Computed values

Formula, Symmetry, Case, Theory, Remark, Electron affinity χ [eV], experiment
ZnS(11-20) surface, R3m, 3.8-Å-thick slab, DFT (PBE), -, 3.3, ZnS (phase not stated): electron affinity 3.8 eV
alpha-cristobalite SiO2(001) surface, -, 8.8-Å-thick slab, DFT (PBE), -, 4.3, "SiO2 (amorphous): electron affinity 0.9 eV (300 K, approximate)"
WSSe, R3m, "sheet, 3 ML", HSE06@PBE, doubtful, 4.8, -
In2AlP2Sb(100) surface, Imm2, 10.5-Å-thick slab, r2SCAN meta-GGA, -, 4.1, -
BeCdSn2P4, I-4, "(100) surface, 14.2 Å film", DFT (PBE), -, 4.6, -
MgTe, -, "(001) film, about 12 Å thick, with Se for the outermost Te", HSE06@PBE, -, 3.5, -
InGa3P4(11-20) surface, P3m1, 5.9-Å-thick slab, r2SCAN meta-GGA, -, 4.4, -
ZrPtS2Se2, Pm, "sheet, thickness 1 layer", HSE06@PBE, doubtful, 5.1, -
SnPb3Se4, -, sheet, DFT (PBEsol), doubtful, 3.4, -
GaAlNAs(11-20) surface, P3m1, 7.2-Å-thick slab, PBE+D3(BJ), -, 4.5, -
β-SiC(110) surface, -, 10.8 Å layer with hydrogen surface passivation, PBEsol+D3(BJ), -, 3.4, -
GaAlO3(11-20) surface, R-3, 4.9-Å-thick slab, DFT-LDA, -, 5.1, -
HfGeTe4(110) surface, Cmc21, 7.7-Å-thick slab, DFT (PBEsol), -, 4.2, -
KC(100) surface, Immm, 4.7-Å-thick slab, PBE+D3(BJ), -, 0.9, -
AlNbO4, Pbcn, "(010) surface, 11.3 Å film", r2SCAN meta-GGA, -, 3.9, -
MoO3-II, P21/m, "sheet, 2 layers", rev-vdW-DF2, -, 7.0, MoO3 (Pnma): electron affinity 6.4 eV